CsNaS in P4/nmm, tetragonal; PBE; enthalpy of formation -1.08 eV per atom
Cs₄LiAgBi₂ in Amm2, orthorhombic, periodic 2/2 multilayer; PBE; enthalpy of formation -0.39 eV per atom